Simulation summary

Al<sub>2</sub>B<sub>2</sub>PN<sub>3</sub> (space group Fmm2, orthorhombic)
functional: DFT-PBEsol
computed band gap E<sub>g</sub>: 0.50 eV

Co4HfZrSi2Ge2 (space group Amm2)
functional: DFT (LDA)
computed band gap E<sub>g</sub>: 0.00 eV

C (110) surface (space group Fd-3m, cubic), film thickness: 3.8 Å, termination: H
functional: HSE06@PBE
computed band gap E<sub>g</sub>: 3.58 eV
measured: bulk C (diamond, Fd-3m): band gap 5.5 eV (298 K)

K<sub>2</sub>PdAs<sub>2</sub> (100) surface (space group Cmcm, orthorhombic), thickness t = 13.2 Å
functional: RPBE
computed band gap E<sub>g</sub>: 0.23 eV